Simulation summary

According to r2SCAN, Sr3TiV2O9 (P-3m1) (remark: the magnetic order is undecided) has a largest atomic moment of 0.77 μB, a magnetisation of 0.00 T, a size of the spin polarisation at Fermi level of 0.00 % and a lead of parallel spins over the best other order of -3 meV per magnetic atom.
At the phonons alone in r2SCAN, at 300 K level, DyCu2Ge2 (I4/mmm) shows a mean free path of electrons at 300 K in r2SCAN of 14.3 nm.